Computed values

r2SCAN+rVV10, against HSE06's band edges run on Cu4Ga3AlTe8 (space group P-4, tetragonal), H(i) finished: defect's donor level, below the conduction-band bottom = 1.03 eV, defect's acceptor level, above the valence-band top = 0.48 eV, defect's deepest level, from the nearer band edge = 0.48 eV, formation energy of interstitial H⁺ at the valence-band top = 1.49 eV
r2SCAN+rVV10 run on LiDyO2 (space group Pnma, orthorhombic) (remark: 4f moments left out) finished: magnetic moment = 0.00 μB per atom
r2SCAN+rVV10 run on Zr2NbTe2 (space group I4/mmm, tetragonal) finished: volume = 24.5 Å³ per atom
DFT-r2SCAN run on NbCu4Si2 (space group P42/mnm) finished: density = 7.47 g/cm³, energy above competing phases = 53 meV/atom, cohesive energy = 4.70 eV/atom, states at Fermi level = 0.30 per eV per atom
DFT-r2SCAN run on (30-1)-oriented beryllium sulfide surface (space group P21, monoclinic) finished: surface energy = 0.57 J/m²
DFT-PBEsol run on La6IrGa2 (space group P-62m, hexagonal) finished: magnetic moment = 0.00 μB per atom
r2SCAN0 run on CaMg7WO4(SO4)7 (space group P1, triclinic) finished: calculated band gap = 7.85 eV
the study of a defect (r2SCAN, against HSE06's band edges, with one trapped carrier's self-interaction removed) run on LiAgMgGaAlS5 (space group P21, monoclinic), P(S) finished: defect's formation energy in mid-gap, under the growth that favours it = 1.62 eV
DFT-r2SCAN run on (11-2)-oriented gadolinium nickelate surface (space group Pnma, orthorhombic) finished: work function = 5.87 eV
DFT-r2SCAN run on CsSn15Te15I (space group P1, triclinic) finished: formation energy = -0.31 eV per atom
DFT-r2SCAN run on Ca2Pd5O12 (space group P-1) finished: calculated band gap = 1.23 eV
r2SCAN+rVV10 run on KAgSe (space group P63/mmc, hexagonal) finished: magnetic moment = 0.00 μB per atom
DFT-r2SCAN run on (0001)-oriented Sc2ZrTlP2S2 surface (space group R-3m, rhombohedral) finished: surface energy = 0.17 J/m²
DFT-r2SCAN run on LiMg2Zn3 (space group P63/mmc, hexagonal) finished: formation energy = -0.17 eV per atom
DFT-r2SCAN run on Mg2NiPt9 (space group P4/mmm) finished: volume = 14.9 Å³ per atom
r2SCANh run on BeIn7V7O28(SO4) (space group P1, triclinic) finished: formation energy = -2.22 eV per atom